DFT results

Formula, Space group, Case, experiment, Theory, Remark, Result
CuPt-ordered GaAs0.5Sb0.5, -, -, -, WC, doubtful, N(E) within ~0.2 eV of EF 0.037 states/eV per atom
In2AlAs3, Imm2, on the lattice of In2AlP3, -, LAK, -, computed E_gap 1.9 eV
monoclinic GeC, Cm, -, -, DFT (PBEsol), -, a 10.11 Å; b-axis length 2.932 Å; lattice parameter c 6.882 Å; ρ 5.743 g/cc; average nearest-neighbor distance 1.847 Å; conventional unit cell angle β 106.4 degrees
hexagonal Hf5Ga3, P63/mcm, "(0001) in-plane biaxial strain of +2.4%, no out-of-plane cell relaxation", -, DFT (r2SCAN), -, average nearest-neighbor distance 2.793 Å; shortest Ga nearest-neighbour distance 2.778 Å; longest Ga bond length in the first coordination shell 3.350 Å
trigonal Hg3STe2, P3m1, under uniaxial strain of -0.75% in the [0001] direction, -, PET-OMAD-S (machine-learned potential), -, strain energy per atom 0.290 meV atom⁻¹; stress along the uniaxial loading direction (positive for tension) -0.401 GPa
orthorhombic Al3GaSb2As2, Fmm2, -, -, HSE06@PBE, -, computed direct band gap 1.076 eV
trigonal Pb2Si3C3Sn2, P3m1, -, -, rev-vdW-DF2, -, a 3.242 Å; lattice parameter c 20.62 Å; ρ 6.830 g/cc; average nearest-neighbor distance 2.187 Å
Sr2TiMnO6, Fm-3m, -, -, SevenNet-0 (machine-learned potential), not the ground state, bulk modulus B 130 GPa
trigonal SrSb2O6, P-31m, lattice parameters set to SrBi2O6 values, -, DFT (PBE), -, reciprocal of the direction-averaged inverse hole effective mass 3.913 m0
monoclinic CaVCl5, C2/c, -, -, DFT (PBEsol), -, total magnetic moment per atom 0.3 μB per atom
trigonal Sn2C3Si3, P3m1, -, -, MACE-MPA-0 (machine-learned potential), -, bulk modulus B 94 GPa
hexagonal CaSeO4, P6222, -, -, DFT (PBEsol), -, volume 16 Å³ per atom
orthorhombic LuCr4Si2, Pnnm, -, -, DFT (PBE), -, total magnetic moment per atom 0.0 μB per atom
tetragonal Ag2GaAlS4, I-4, (001)-plane biaxial strain: +1.6%, -, r2SCANh+D4, -, computed direct band gap 2.644 eV
trigonal ordered Mg0.5Zn0.5O, P3m1, (11-20)-plane biaxial strain: +3%, -, rigid-ion Morse (force field), without LO-TO splitting, highest Γ-point phonon frequency 617 1/cm
trigonal Hf3ZrS3Se5, P3m1, (0001)-plane biaxial strain: +1.2%, -, HSE06@PBE, -, computed E_gap 1.1 eV
tetragonal Ba2ZrTe4, I4/mmm, -, -, PET-OMat-S (machine-learned potential), -, softest optical mode frequency at q = 0 (negative if unstable) -42.53 1/cm
orthorhombic Ti3HfCN3, Amm2, (100)-plane biaxial strain: +0.75%, -, PET-OMat-S (machine-learned potential), -, volume 10 Å³ per atom
trigonal Ta3NbS7Se, P3m1, (0001)-plane biaxial strain: +3%, -, PBE+D3(BJ), -, volume 20 Å³ per atom
4H-SiC, P63mc, (0001)-plane biaxial strain: +3%, "unstrained SiC (4H, P63mc): hole mass 1 m_e (300 K)", TASK, -, reciprocal of the direction-averaged inverse hole effective mass 0.482 m0
monoclinic V2Fe2Al2O9, P2, -, -, DFT (r2SCAN), -, max. atomic spin moment ms 4.110 μB
rhombohedral B4NPSb2, R3m, under an applied pressure of 1 GPa, -, optB88-vdW, -, computed E_gap 0.0 eV
monoclinic RuIrCo2, C2/m, -, -, PET-OMat-S (machine-learned potential), -, volume 13 Å³ per atom
trigonal Pb3S2Se, P-3m1, -, -, DFT (PBEsol), -, volume 27 Å³ per atom
trigonal ordered CdSe0.75Te0.25, P3m1, (0001)-plane biaxial strain: -1.2%, -, PET-OMAD-S (machine-learned potential), -, volume 29 Å³ per atom
cubic Mg3Mn20P6, Fm-3m, -, -, DFT (PBE), -, a 11.24 Å
monoclinic Mg2Cd6S3Se5, Cm, (001)-plane biaxial strain: -1%, -, DFT (r2SCAN), -, reciprocal of the direction-averaged inverse hole effective mass 0.423 m0; strain energy per atom 1.320 meV atom⁻¹; mean biaxial stress (tension positive) -0.698 GPa
orthorhombic WMo2Si6, C222, -, -, PBE0, -, computed direct band gap 1.784 eV
TiHf2Si6, C222, -, -, DFT (PBEsol), -, N(E) within ~0.2 eV of EF 0.382 states/eV per atom
orthorhombic WRuIrCo, Pmmm, under uniaxial strain of -0.75% in the [100] direction, -, optB88-vdW, -, N(E) within ~0.2 eV of EF 0.534 states/eV per atom; average electron speed at the Fermi level 4.667 10⁵ m/s; strain energy per atom 0.769 meV atom⁻¹; stress along the uniaxial loading direction (positive for tension) -2.549 GPa
trigonal In3GaSe2S2, P3m1, (0001)-plane biaxial strain: -1.5%, -, PET-MAD-S 1.6+D3(BJ) (machine-learned potential), -, strain energy per atom 3.834 meV atom⁻¹; mean biaxial stress (tension positive) -1.596 GPa
rhombohedral Co3PdGeSi3, R3, under uniaxial strain of -1.2% in the [0001] direction, -, DFT (PBE), -, mean transverse strain ε_trans 0.396 %